cubic InCu6Ca12 (No. 204) by r²SCAN → unscreened free-carrier plasma energy ħω_p 2.29 eV, lowest plasmon energy 10.12 eV, LSPR quality factor −ε′/ε″ (λ = 633 nm) 0.65, opaque-surface solar absorptance α_sol 35 %, luminous transmittance T_lum for a 10 nm thin film 43 %, interband ε2 averaged over 800–2500 nm 37